Computed values

compound & space group & theory & mixing energy relative to AgInSe2 and AgAlSe2 in the I-42d structure [meV/atom] \\
\hline
Ag4AlIn3Se8 & C2 & PBEsol & 4.124 \\